[HSE] c-Si, Cl–S complex (Cl_i–S_Si), charge 0, spin 1/2, about Cs symmetry, nucleus: Si with 4 Si at 2.34 to 2.36 Å, 3.44 Å from the atom with the most spin, mean of 2 alike (remark: the isotropic part lacks core polarization): isotropic HFCC of ²⁹Si = -24.1 MHz, anisotropic part b of the silicon-29 hyperfine interaction (where A∥ = a + 2b) = 1.12 MHz